| crystal | case | theory | remark | electric quadrupole coupling constant C_Q of the O-17 nucleus [MHz] |
|---|---|---|---|---|
| InGaZnO4 in a low-density amorphous state at 5.24 g/cm³ | O atom (bonded to 1 In, 1 Ga and 1 Zn at 1.82 to 2.07 Å), defect-free, quenched sample 4 | r2SCAN with semicore states | such values missed their lab check; a learned potential made the glass | 5.48 |